{"compound": "La2Ni4P3", "space_group": "I-4m2", "system": "(100) surface, 7.9 Å film", "method": "r2SCAN", "N(E) within ~0.2 eV of E_F [states/eV per atom]": 0.634}
{"compound": "Ti5Se4", "space_group": "I4/m", "system": "substitutional chromium on the titanium site (Cr_Ti) (7-fold site), 1 of 15 replaced", "method": "r²SCAN+rVV10", "N(E) within ~0.4 eV of E_F [states/eV per atom]": 0.677}
{"compound": "MoSiC2", "space_group": "R3m", "system": "(11-20) slab, slab thickness = 9.3 Å", "method": "r2SCAN", "specific surface energy [J m-2]": 1.95}
{"compound": "SrPtZn", "space_group": "P-6m2", "system": "(11-20) slab, slab thickness = 8.6 Å", "method": "MACE-MPA-0 (machine-learned potential)", "specific surface energy [J m-2]": 0.76}